Simulation summary

Crystal, Symmetry, Case, Functional, Remark, Result
bare Pt(111), -, "ordered monolayer of the sulfonic acid C8H18O3S (R-SO3H → RSO3* + ½ H2, R = octyl), 3.75 molecules per nm², 1 per cell", rev-vdW-DF2, this kind of calculation missed its lab check; such changes were mostly too negative, work function change upon coating -0.26 eV
"Ru(0001), with a full layer of H in fcc hollows", -, "C atom (in C12H33HfN4, which has no bond to the surface; bonded to 2 H, N and C; C-N 1.50 Å, C-C 1.51 Å; one of 3 alike) of reacted Hf(NEtMe)4 (turned into C12H33HfN4 (with H from the slab, with no bond to the surface)), coverage 0.63 per nm²", r²SCAN ΔSCF on r²SCAN+rVV10 geometries, not checked against measurements; other products may be lower, "initial-state part of the C 1s shift (relative to C bonded to 2 H, N and C in gaseous Hf(NEtMe)4, after adding the adsorbate-free surface's work function) 2.30 eV"
a-Ga-Zn-O (cation ratio Ga:Zn = 1:1), -, "H atom (of a hydroxyl; nearest O at 0.966 and 2.74 Å; its O has Ga at 1.88 Å (which has 4 O), Zn at 2.00 Å (5 O)) at interstitial H (charge +1; as a hydroxyl; nearest metals Ga at 2.4 Å, Zn at 2.4 Å, Ga at 3.0 Å, Zn at 3.1 Å and Zn at 3.5 Å)", HSE06 on r²SCAN geometries, "such values missed their lab check, which had only other elements; a learned potential made the glass", ²H C_Q 0.306 MHz; ηQ 0.06
Si–N bond cleavage in Si(NH2)F2-N(SiH3)2 (a silicon nitride cluster model) by OH⁻ with N(CH3)4⁺ in aqueous solution, -, "3 further explicit waters, etchant at 1 mol/L, its parts already together, associative path", ωB97M-V/SMD//B3LYP-D4, this method missed its lab check, "E_elec(RC) rel. to isolated reactants -33.3 kJ/mol; ΔE_elec of TS1 (Si–O formation, H transfer) vs. separated reactants -26.8 kJ/mol; ΔEel (separated reactants → INT1 adduct) -140.5 kJ/mol; electronic energy of the second transition state relative to the separated reactants (Si-O forms and 2 H transfers) -72.3 kJ/mol; INT2 (adduct) electronic energy relative to infinitely separated reactants -148.1 kJ/mol; ΔEel of the H-transfer transition state TS3 vs. separated reactants -86.4 kJ/mol"
the reaction TiF4(g) + 11/4 Si3H8(g) → TiSi2(s) + 1/2 SiF2(g) + 3 SiH3F(g) + H2(g) + 11/4 SiH4(g), -, -, r²SCAN+rVV10//rev-vdW-DF2, "this method missed its lab check, putting depositions too far uphill", reaction energy from total electronic energies -0.50 eV; reaction Gibbs energy at 200 °C with all gaseous species at partial pressures of 1 bar -2.19 eV; reaction Gibbs energy at 300 °C with all gaseous species at partial pressures of 1 bar -2.51 eV; reaction Gibbs energy at 400 °C with all gaseous species at partial pressures of 1 bar -2.82 eV
corundum (aluminum(III) oxide), -, "point defect C_O, net spin 1 μB at charge +5 and 0 μB at charge +4, in a metastable form at charge +4", DD-r²SCAN, it has rearranged away from the named sites; one charge is never the lowest (negative U); the same atoms are lower as another defect; an unsure charge correction; such values missed their lab check, "lattice relaxation energy in charge state +5, starting from the relaxed structure of charge state +4 2.26 eV; HR factor, q = +5, starting at the q = +4 geometry 42; effective phonon energy at charge +5, +5/+4 configuration coordinate 49 meV; lattice relaxation energy in charge state +4, starting from the relaxed structure of charge state +5 2.58 eV; HR factor, q = +4, starting at the q = +5 geometry 39; effective phonon energy at charge +4, +5/+4 configuration coordinate 62 meV"
α-gallium mononitride, -, "Mg_Ga-Zn_Ga, charge -1, spin 1/2, about C1 symmetry, nucleus: Ga with 4 N at 1.94 to 1.96 Å, 4.86 Å from the atom with the most spin", PBEsol on HSE06 geometries, the isotropic part lacks core polarization, A_iso(⁶⁹Ga) -14.5 MHz; Ga-69 dipolar hyperfine constant A_dip (A∥ = A_iso + 2A_dip) 3.46 MHz
a-In-Zn-O (cation ratio In:Zn = 5:1), -, "O atom (neighbours In at 2.15 Å (which has 6 O), In at 2.18 Å (4 O), In at 2.20 Å (5 O), In at 2.22 Å (6 O); 3.3 Å from the defect) at an O vacancy with one H 2.5 Å away (charge 0; as H on metal; the missing O was bonded to 3 In and 1 Zn; the metals nearest to the vacant site are In at 2.0 Å, In at 2.4 Å, In at 2.5 Å, In at 2.5 Å and Zn at 3.7 Å)", LAK on r²SCAN geometries, not checked against measurements; a learned potential made the glass; it may ionize in a larger cell; this form is never the stable one in HSE06, oxygen-17 isotropic hyperfine coupling (HFC) -43.8 MHz; smallest-magnitude principal component of the oxygen-17 hyperfine interaction -35.5 MHz; oxygen-17 principal hyperfine parameter A of intermediate magnitude -35.7 MHz; largest-magnitude principal value of the ¹⁷O hyperfine tensor -60.1 MHz
Si2N2O glass, -, "reaction Si-N + H2S → Si-SH + H-N of one molecule with one Si-N bond, at one 1.69 Å bond picked as typical, with the attacked Si bonded to 3 N and 1 O, and the leaving N to 3 Si at angles of 121° and 139° to the bond", r²SCAN+rVV10, this method missed its lab check on reaction energies; a learned potential made the glass; other bonds change too; the attacked bond doesn't fully break, "energy of reaction from the separated gas molecule and glass, negative when energetically favored 1.94 eV"
VSi2 (vanadium disilicide), "P6_222, No. 180", "freestanding 0.74 nm (10-11) film, 16 atomic layers, both faces Si-terminated and cut 0.60 Å above the next Si layer", r2SCAN, "magnetic here, unlike the bulk, perhaps spuriously; functionals differ widely on its moments", maximum atomic magnetic moment 0.53 μB; lowest signed atom-resolved magnetic moment (positive along the largest moment) -0.02 μB; summed site magnetic moments Σm_i per 20-atom cell 1.50 μB
intact O2 molecule in the interstitial space of amorphous In–Ga–Zn oxide (In/Ga/Zn = 2/1/1), -, "mean over sites beside voids, Fermi level at the conduction band minimum, against O2 gas", HISS, "a learned potential made the glass; not checked against measurements, and a related check on crystals missed; without dispersion", energy of formation for charge state -1 -0.02 eV
amorphous InGaZnO_x (In/Ga/Zn molar ratio 1/1/4), -, "Zn atom (bonded to 4 O; 3.61 Å from the defect) at an O vacancy with one H 2.1 Å away (charge -1; as H on metal; the missing O was bonded to 1 Ga and 2 Zn; the metals nearest to the vacant site are Ga at 1.5 Å, Zn at 1.6 Å, Zn at 1.9 Å, Ga at 3.3 Å and Zn at 3.4 Å)", r2SCAN, "such values missed their lab check; a learned potential made the glass; it may ionize in a larger cell; metals trap two of the electrons, and in HSE06 such forms are almost never as stable as charge +1", ⁶⁷Zn C_Q 24.5 MHz; ηQ 0.43
gas-phase dissociative electron attachment e⁻ + TeCl(OSiMe3) → TeCl + OSiMe3⁻, -, -, CCSD(T)//ωB97X-D3(BJ), not checked against measurements, minimum energy thermochemically required for the reaction at 0 K -0.10 eV
amorphous In-Ga-Zn oxide (In:Ga:Zn = 1:2:1), -, "13 O atoms (those within 4 Å of the defect) at interstitial H (charge -1; as H on metal; nearest metals Ga at 1.6 Å, Zn at 2.1 Å, In at 2.8 Å, Zn at 3.0 Å and Zn at 3.2 Å)", r2SCAN, "not checked against measurements; a learned potential made the glass; usually not the lowest form at this charge; without the cell's charged background, about 0.2 eV higher per unit of positive charge", "mean O 1s ΔBE (initial state, same atoms, defective minus defect-free) -0.19 eV"
rhodium interstitial in amorphous TiO2, -, "charge +1, Fermi level at mid-gap, mean over cells' lowest sites", HSE06 on r²SCAN geometries, not checked against measurements; a learned potential made the glass, solution energy relative to a free Rh atom -4.26 eV
diamond-cubic Ge, Fd-3m, "Sb on Ge's site next to interstitial O, at the measured lattice, charge +1, C1 symmetry", RPBE, -, mean O–Ge distance over 2 neighbors of the defect O atom in a 64-site cell with one k-point 1.803 Å
"Ta-doped MgZnO2 (Pmc2₁), 6.25% Ta_Mg, 1.3×10²¹ cm⁻³", -, "ordered alloy, periodic array of neutral dopants, at the undoped r2SCAN lattice, site symmetry 1, no spin-orbit coupling", HSE06 on r²SCAN geometries, "this method missed its lab check; another form is close in energy, and other methods may prefer it", calculated bandgap shift of the undoped host with the same number of added electrons and a uniform compensating background -0.164 eV; blue shift of the absorption edge of the undoped host at the same electron concentration in jellium 0.994 eV; optical mass m_opt with the donors replaced by host atoms and jellium at the same free-electron count 0.473 mₑ; bare plasma frequency ωp of the dopant-free host with equally many electrons in jellium 1.96 eV
(101)-oriented α-cristobalite SiO2 with a single-silanol surface concentration of 4.9 × 10¹⁴ cm⁻², -, "N atom (in H3N2Ni; bonded to H, N and Ni; accepting an H bond from O) of the adsorbed product of the step O-Ni(acac)* + N2H4 → O-Ni(NHNH2)* + Hacac (earlier: Ni(acac)2 binds at O-H and loses acac as Hacac), coverage 0.61 per nm²", PBEsol ΔSCF on r²SCAN+rVV10 geometries, not checked against measurements; the product may have lower forms, ΔEB(N 1s) relative to N coordinated by 2 H and one N in N2H4 gas 0.03 eV
the reaction CH3CH(CH2)OH* → CH3C(CH2)OH* + H* on W(110), -, -, rev-vdW-DF2, not checked against measurements, "reaction energy relative to isolated adsorbed species, without coadsorbate interactions -0.68 eV"
bare GaAs(110), -, "etch step CH3Cl(g) → CH3 (on 1 As) + Cl (on 1 Ga) (CH3Cl breaking its C-Cl bond), 1.35 nm² cell", r²SCAN+rVV10, not checked against measurements, adsorption energy of the pre-reaction complex (negative if exothermic) -0.52 eV; product energy minus the sum of the isolated reactant energies -1.51 eV
monolayer HfSe2 on a polar monolayer of CuBiP2Se6, -, "√3×√3 on 1×1 cells, rotated by 30°, the polar layer strained to fit, the polar layer's dipole away from HfSe2, which lies on its side without the Cu", optB86b-vdW, not checked against measurements, electrostatic potential difference (top vacuum minus bottom vacuum) -0.424 V
the reaction Si2H6* → 2 SiH3* on Ni-terminated δ-Ni2Si(100) (axes b < a < c) precovered with 5.7 CO per nm², -, 1.05 nm² cell, harmonic transition-state theory on rev-vdW-DF2, "this method missed its lab check on clean surfaces' barriers; an adsorbate has partly split; it may split as it lands; the layer rearranges into a higher form than its reference, and a lower one may exist", "200 °C forward rate constant, log10(k/s⁻¹) 9.6; 300 °C forward rate constant, log10(k/s⁻¹) 10.1; 400 °C forward rate constant, log10(k/s⁻¹) 10.5"
interstitial O near the interface of amorphous HfO2 on amorphous InGaZn4O7, -, "0.5 Å into the amorphous InGaZn4O7 from interface 1, bonded to 2 O at charge +2, bonded to 2 Hf + 1 Zn at charge -2", HSE06, one site in one model; its depth differs with its charge, "total spin magnetisation in charge state +2 0.00 μB; d_min of the O atom (bond to O, q = +2) 1.397 Å; IAO charge of the O atom, charge state +2 -0.01 e"
"HfO2:Ce (Pca2₁, Ce on 12.5% of cation sites)", -, "(111) film at 0% biaxial strain, one quasi-random Hf28Ce4O64 cell, uniform polarization reversal through the tetragonal structure", PBEsol, not checked against measurements, "polarization switching barrier 54.3 meV per formula unit; ΔE(reversed − initial), same dopant site occupancy 3.3 meV per formula unit; spontaneous polarisation along c, taken as half the switched charge 48.7 μC/cm2"